Computed values

Sn2SiC [P3m1], -1% axial strain in the [0001] direction by HSE06 (remark: without LO-TO splitting) => highest-frequency Γ mode without LO–TO splitting 567 cm⁻¹
Al3Ir [P2/c] by r2SCAN => volume per atom 14.4 Å³ per atom
Na3HCl2 [P-3m1] by RPA@r2SCAN => formation energy per atom -1.51 eV atom⁻¹
NaAuTe [F-43m] by PET-MAD-S 1.6 (machine-learned potential) => formation energy per atom -0.55 eV atom⁻¹
SnNa2STe2 [P3m1] by r2SCAN+SOC (remark: doubtful) => DOS near E_F (about ±0.2 eV) 0.542 states/eV per atom
LiInP [P-3m1] by r2SCAN => volume per atom 20.9 Å³ per atom
LaHCl2 [R3m] by TASK => theoretical min. direct gap 5.494 eV
Cd3HgSSe3 [Cm] by PBEsol => volume per atom 27.4 Å³ per atom